Simulation summary

the gas-phase abstraction Rh(Me-amd)(CO)2 + O → Rh(CH3NC(CH3)NCH2)(CO)2 + OH, Me-amd: N,N'-dimethylacetamidinate; ωB97X-D3(BJ); Hirshfeld charge of Rh in the first product 0.19 e; length of the newly formed O–H bond in the second product 0.98 Å; Mayer bond index for the O-H bond formed in the second product 0.99; Hirshfeld (stockholder) charge on the second product's O atom -0.17 e
gas-phase abstraction Rh(MeCp)(chd) + F → Rh(cyclo[C(CH2)CHCHCHCH])(chd) + HF, chd: 1,3-cyclohexadiene; ωB97X-D3(BJ); Hirshfeld charge of Rh in the first product 0.33 e; length of the newly formed F–H bond in the second product 0.93 Å; Mayer bond index for the F-H bond formed in the second product 0.97; Hirshfeld (stockholder) charge on the second product's F atom -0.22 e